According to r2SCAN meta-GGA, the (10$\bar{1}$0) face of In3 La3 Pt2 Rh1 (P$\bar{6}$2m, #189) (6.6 Å slab) has a mean nearest-neighbour distance of 2.857 angstrom, a separation of the film's two opposite outermost atomic planes of 5.128 angstrom and a separation of the closest pair of atoms of 2.678 angstrom.

At the DFT (PBEsol) level, the (100) face of Sb4 Se1 Te5 (Imm2, #44) (8.7 Å slab) shows a mean nearest-neighbour distance of 2.808 angstrom, a separation of the film's two opposite outermost atomic planes of 7.553 angstrom and a separation of the closest pair of atoms of 2.585 angstrom.

According to HSE06 hybrid DFT, the (010) surface of Sr2YSbO6 (P21/c) (5.9 Å film) has a mean nearest-neighbour distance of 2.049 angstrom, a separation of the film's two opposite outermost atomic planes of 4.965 angstrom and a separation of the closest pair of atoms of 1.897 angstrom.

According to r2SCAN meta-GGA, the (100) face of Co1 Ti4 (I4/m, #87) (3.5 Å slab) has a mean nearest-neighbour distance of 2.501 angstrom, a separation of the film's two opposite outermost atomic planes of 2.082 angstrom and a separation of the closest pair of atoms of 2.427 angstrom.

At the r2SCAN meta-GGA level, the (100) face of Al1 In2 N4 Sc1 (I$\bar{4}$, #82) (7.2 Å slab) shows a mean nearest-neighbour distance of 1.945 angstrom, a separation of the film's two opposite outermost atomic planes of 6.383 angstrom and a separation of the closest pair of atoms of 1.816 angstrom.

According to DFT (PBEsol), the (100) face of Co2 Ga2 Sr1 (P4/nmm, #129) (10.4 Å slab) has a mean nearest-neighbour distance of 2.448 angstrom, a separation of the film's two opposite outermost atomic planes of 9.190 angstrom and a separation of the closest pair of atoms of 2.245 angstrom.

At the DFT (PBEsol) level, the (110) face of Fe4 Ti3 V1 (P4/mmm, #123) (4.1 Å slab) shows a mean nearest-neighbour distance of 2.316 angstrom, a separation of the film's two opposite outermost atomic planes of 2.127 angstrom and a separation of the closest pair of atoms of 2.226 angstrom.

According to r2SCAN meta-GGA, the (11$\bar{2}$0) face of β-niobium hemicarbide (5.4 Å slab) has a mean nearest-neighbour distance of 2.113 angstrom, a separation of the film's two opposite outermost atomic planes of 3.970 angstrom and a separation of the closest pair of atoms of 2.056 angstrom.

At the r2SCAN meta-GGA level, the (11$\bar{2}$0) face of Au4 Ga1 Sc2 Zn1 (R$\bar{3}$m, #166) (11.5 Å slab) shows a mean nearest-neighbour distance of 2.723 angstrom, a separation of the film's two opposite outermost atomic planes of 10.21 angstrom and a separation of the closest pair of atoms of 2.615 angstrom.

According to HSE06 hybrid DFT, the (110) face of Pb1 S5 Sr4 (I4/m, #87) (6.7 Å slab) has a mean nearest-neighbour distance of 2.874 angstrom, a separation of the film's two opposite outermost atomic planes of 5.340 angstrom and a separation of the closest pair of atoms of 2.823 angstrom.

At the r2SCAN meta-GGA level, the (010) face of Cd4 S3 Se1 (C2/m, #12) (3.9 Å slab) shows a mean nearest-neighbour distance of 2.507 angstrom, a separation of the film's two opposite outermost atomic planes of 2.851 angstrom and a separation of the closest pair of atoms of 2.493 angstrom.

According to r2SCAN meta-GGA, the (010) face of In2 Sc3 Se6 (C2/m, #12) (11.5 Å slab) has a mean nearest-neighbour distance of 2.682 angstrom, a separation of the film's two opposite outermost atomic planes of 10.25 angstrom and a separation of the closest pair of atoms of 2.531 angstrom.

According to r2SCAN meta-GGA, the (110) face of chalcopyrite CGSe (5.9 Å slab) has a mean nearest-neighbour distance of 2.362 angstrom, a separation of the film's two opposite outermost atomic planes of 4.580 angstrom and a separation of the closest pair of atoms of 2.324 angstrom.

According to r2SCAN meta-GGA, the (11-20) surface of PtFeO2 (R-3m) (4.2 Å film) has a mean nearest-neighbour distance of 1.928 angstrom, a separation of the film's two opposite outermost atomic planes of 2.869 angstrom and a separation of the closest pair of atoms of 1.882 angstrom.

At the r2SCAN meta-GGA level, the (100) face of Mo1 N2 Ti3 (C2/m, #12) (8.5 Å slab) shows a mean nearest-neighbour distance of 2.061 angstrom, a separation of the film's two opposite outermost atomic planes of 6.702 angstrom and a separation of the closest pair of atoms of 2.001 angstrom.

At the DFT (PBEsol) level, the (100) surface of Sm2Fe2O3Se2 (I4/mmm) (3.9 Å film) shows a mean nearest-neighbour distance of 2.196 angstrom, a separation of the film's two opposite outermost atomic planes of 4.164 angstrom and a separation of the closest pair of atoms of 1.992 angstrom.

At the r2SCAN meta-GGA level, the (11$\bar{2}$0) face of N1 Y5 (R$\bar{3}$m, #166) (5.2 Å slab) shows a mean nearest-neighbour distance of 2.813 angstrom, a separation of the film's two opposite outermost atomic planes of 3.608 angstrom and a separation of the closest pair of atoms of 2.206 angstrom.

According to r2SCAN meta-GGA, the (10-10) surface of ZrMoN2 (P31m) (15.1 Å film) has a mean nearest-neighbour distance of 2.050 angstrom, a separation of the film's two opposite outermost atomic planes of 13.82 angstrom and a separation of the closest pair of atoms of 1.817 angstrom.

According to r2SCAN meta-GGA, the (110) face of Ca3 Cu1 N2 O1 (P4/mmm, #123) (12.3 Å slab) has a mean nearest-neighbour distance of 2.104 angstrom, a separation of the film's two opposite outermost atomic planes of 10.01 angstrom and a separation of the closest pair of atoms of 1.791 angstrom.

At the r2SCAN+rVV10 level, a sheet of CoTeI (Pmmn) (3 layers) shows a mean nearest-neighbour distance of 2.549 angstrom, a geometric thickness (center to center of the outermost atoms) of 22.50 angstrom and an average layer spacing d$_{avg}$ of 8.323 angstrom.

According to DFT (PBEsol), the (11-20) surface of CoPdNi2 (R3m) (6.4 Å film) has a mean nearest-neighbour distance of 2.395 angstrom, a separation of the film's two opposite outermost atomic planes of 5.429 angstrom and a separation of the closest pair of atoms of 2.316 angstrom.

At the r2SCAN meta-GGA level, the (110) face of Hf1 Zn5 Zr4 (P4/mmm, #123) (9.3 Å slab) shows a mean nearest-neighbour distance of 2.850 angstrom, a separation of the film's two opposite outermost atomic planes of 7.124 angstrom and a separation of the closest pair of atoms of 2.805 angstrom.

According to r2SCAN meta-GGA, the (100) face of Ge1 V5 (Cmmm, #65) (6.2 Å slab) has a mean nearest-neighbour distance of 2.527 angstrom, a separation of the film's two opposite outermost atomic planes of 4.191 angstrom and a separation of the closest pair of atoms of 2.490 angstrom.

According to HSE06 hybrid DFT, the (100) face of Cu1 O1 S1 Sc1 (P4/nmm, #129) (3.6 Å slab) has a mean nearest-neighbour distance of 2.103 angstrom, a separation of the film's two opposite outermost atomic planes of 2.377 angstrom and a separation of the closest pair of atoms of 1.942 angstrom.

According to r2SCAN meta-GGA, the (11$\bar{2}$0) face of Ca1 In2 La1 Pt4 (P$\bar{6}$m2, #187) (11.5 Å slab) has a mean nearest-neighbour distance of 2.786 angstrom, a separation of the film's two opposite outermost atomic planes of 9.282 angstrom and a separation of the closest pair of atoms of 2.688 angstrom.

According to r2SCAN meta-GGA, the (010) surface of CaMg2Cu2 (Cmc21) (9.0 Å film) has a mean nearest-neighbour distance of 2.654 angstrom, a separation of the film's two opposite outermost atomic planes of 6.596 angstrom and a separation of the closest pair of atoms of 2.570 angstrom.

According to r2SCAN meta-GGA, the (110) surface of OsRuP4 (P2/m) (5.0 Å film) has a mean nearest-neighbour distance of 2.263 angstrom, a separation of the film's two opposite outermost atomic planes of 2.963 angstrom and a separation of the closest pair of atoms of 2.192 angstrom.

At the r2SCAN meta-GGA level, the (001) face of Hf5 Ir6 Mg1 (Immm, #71) (6.5 Å slab) shows a mean nearest-neighbour distance of 2.747 angstrom, a separation of the film's two opposite outermost atomic planes of 4.670 angstrom and a separation of the closest pair of atoms of 2.687 angstrom.

At the r2SCAN meta-GGA level, the (110) surface of ZrCoNiZn (F-43m) (6.3 Å film) shows a mean nearest-neighbour distance of 2.508 angstrom, a separation of the film's two opposite outermost atomic planes of 4.339 angstrom and a separation of the closest pair of atoms of 2.426 angstrom.

According to r2SCAN meta-GGA, the (101) face of Al5 Cu1 Ni4 (P4/mmm, #123) (8.5 Å slab) has a mean nearest-neighbour distance of 2.432 angstrom, a separation of the film's two opposite outermost atomic planes of 8.002 angstrom and a separation of the closest pair of atoms of 2.356 angstrom.

At the r2SCAN meta-GGA level, the (110) face of Cr8 V1 (I4/mmm, #139) (12.0 Å slab) shows a mean nearest-neighbour distance of 2.417 angstrom, a separation of the film's two opposite outermost atomic planes of 9.987 angstrom and a separation of the closest pair of atoms of 2.396 angstrom.

According to r2SCAN meta-GGA, the (001) surface of Ta4NbGe3 (I4/mcm) (11.4 Å film) has a mean nearest-neighbour distance of 2.644 angstrom, a separation of the film's two opposite outermost atomic planes of 9.804 angstrom and a separation of the closest pair of atoms of 2.595 angstrom.